{"formula": "cubic Rb3Bi", "sg": "Fm-3m, No. 225", "case": "under uniaxial strain of -1.6% in the [110] direction", "xc": "r2SCAN", "cell volume per atom [Å3/atom]": 45}